Calculated properties

At the optB88-vdW//rev-vdW-DF2 level, the reaction Mo((CH3)3CN)2(N(CH3)2)2* → Mo(CH3C(CH2)(CH3)N)((CH3)3CN)(N(CH3)2)2* + H* on Mo(321) precovered with 3.0 N(CH3)2 per nm² (periodic surface cell of 1.67 square nanometres) (remark: the same calculation in rev-vdW-DF2 missed its lab check on clean surfaces' barriers; any barrier to entering the layer is left out) shows an ETS − E(gas-phase reactant) of -0.13 eV.